HSE06 + SOC predicts that p-type conduction in Y₄C₇ (space group P2₁/c, #14) has a maximum PF/τ at 300 K with a Seebeck coefficient of at least 100 μV/K in magnitude of 4.8 ×10¹⁰ W/(m K² s) and a maximum PF/τ at 900 K with a Seebeck coefficient of at least 100 μV/K in magnitude of 31 ×10¹⁰ W/(m K² s). HSE06 + SOC predicts that electron carriers in K₂SO₃ (dipotassium sulfite) (space group P3̄m1, #164) has a highest power factor normalised by the relaxation time at 300 K of 15 ×10¹⁰ W/(m K² s), a highest power factor normalised by the relaxation time at 600 K of 24 ×10¹⁰ W/(m K² s) and a highest power factor normalised by the relaxation time at 900 K of 26 ×10¹⁰ W/(m K² s). HSE06 + SOC gives electron carriers in BaTeSe (space group Imm2, #44) a highest power factor normalised by the relaxation time at 600 K of 1.5 ×10¹⁰ W/(m K² s). HSE06 + SOC predicts that electron carriers in WMo₂S₆ (space group P3m1, #156) has a highest power factor normalised by the relaxation time at 300 K of 15 ×10¹⁰ W/(m K² s), a highest power factor normalised by the relaxation time at 600 K of 42 ×10¹⁰ W/(m K² s) and a highest power factor normalised by the relaxation time at 900 K of 64 ×10¹⁰ W/(m K² s). r2SCAN + SOC gives electron carriers in WSeS (tungsten sulfide selenide) (space group P3̄m1, #164) (remark: The undoped crystal's own electrons and holes change the coefficient by 10 μV/K or more up to 10¹⁹ per cm³ at 900 K, and the second set's often at heavier doping and lower temperature too. Those values hang on the gap, and on giving electrons and holes the same relaxation time. r2SCAN usually makes a gap too narrow. HSE06 gives these bands a gap of 0.96 eV) a maximum PF/τ at 600 K with a Seebeck coefficient of at least 100 μV/K in magnitude of 17 ×10¹⁰ W/(m K² s). r2SCAN + SOC predicts that electron carriers in MgH₄C₄O₆ (space group C2/c, #15) has a highest power factor normalised by the relaxation time at 300 K of 14 ×10¹⁰ W/(m K² s), a highest power factor normalised by the relaxation time at 600 K of 17 ×10¹⁰ W/(m K² s) and a highest power factor normalised by the relaxation time at 900 K of 17 ×10¹⁰ W/(m K² s). HSE06 + SOC gives electrons in W2MoTe4Se2 (space group P3m1) a maximum PF/τ at 900 K with a Seebeck coefficient of at least 100 μV/K in magnitude of 14 ×10¹⁰ W/(m K² s). HSE06 + SOC gives p-type conduction in MgSb₂Te₄ (space group R3̄m, #166) a highest power factor normalised by the relaxation time at 300 K of 7.6 ×10¹⁰ W/(m K² s). HSE06 + SOC gives p-type conduction in CsSb₂S₄ (space group P1̄, #2) a highest power factor normalised by the relaxation time at 900 K of 26 ×10¹⁰ W/(m K² s). r2SCAN + SOC predicts that holes in Sb2Se3 (space group C2/m) (remark: The undoped crystal's own electrons and holes change the coefficient by 10 μV/K or more up to 10¹⁸ per cm³ at 600 K and up to 10¹⁹ at 900 K, and the second set's often at heavier doping and lower temperature too. Those values, of which some even have their sign reversed, hang on the gap, and on giving electrons and holes the same relaxation time. r2SCAN usually makes a gap too narrow. HSE06 gives these bands a gap of 0.75 eV) has a highest power factor normalised by the relaxation time at 300 K of 18 ×10¹⁰ W/(m K² s). r2SCAN + SOC gives p-type conduction in Sr₂Cu₂ZnO₂Se₂ (space group I4/mmm, #139) (remark: The undoped crystal's own electrons and holes change the coefficient by 10 μV/K or more up to 10¹⁸ per cm³ at 900 K, and the second set's often at heavier doping and lower temperature too. Those values hang on the gap, and on giving electrons and holes the same relaxation time. r2SCAN usually makes a gap too narrow. HSE06 gives these bands a gap of 1.86 eV) a maximum PF/τ at 300 K with a Seebeck coefficient of at least 100 μV/K in magnitude of 12 ×10¹⁰ W/(m K² s). HSE06 + SOC gives p-type conduction in CaSb₂Te₄ (space group R3̄m, #166) a highest power factor normalised by the relaxation time at 600 K of 8.6 ×10¹⁰ W/(m K² s) and a highest power factor normalised by the relaxation time at 900 K of 16 ×10¹⁰ W/(m K² s). HSE06 + SOC predicts that p-type conduction in Y₄O₄S₃ (space group Amm2, #38) has a maximum PF/τ at 300 K with a Seebeck coefficient of at least 100 μV/K in magnitude of 6.6 ×10¹⁰ W/(m K² s). HSE06 + SOC gives p-type conduction in ZnSiO₃ (zinc metasilicate) (space group Ibam, #72) (remark: The holes are so heavy that they may hop rather than move in bands, which the calculation assumes) a highest power factor normalised by the relaxation time at 300 K of 13 ×10¹⁰ W/(m K² s), a highest power factor normalised by the relaxation time at 600 K of 15 ×10¹⁰ W/(m K² s) and a highest power factor normalised by the relaxation time at 900 K of 17 ×10¹⁰ W/(m K² s). HSE06 + SOC gives p-type conduction in CaYCuS₃ (space group Cmcm, #63) a maximum PF/τ at 300 K with a Seebeck coefficient of at least 100 μV/K in magnitude of 7.6 ×10¹⁰ W/(m K² s). HSE06 + SOC gives p-type conduction in C₂H₂BrN₃Zn (space group P2₁/c, #14) (remark: The holes are so heavy that they may hop rather than move in bands, which the calculation assumes) a highest power factor normalised by the relaxation time at 300 K of 4.9 ×10¹⁰ W/(m K² s), a highest power factor normalised by the relaxation time at 600 K of 4.3 ×10¹⁰ W/(m K² s) and a highest power factor normalised by the relaxation time at 900 K of 3.8 ×10¹⁰ W/(m K² s).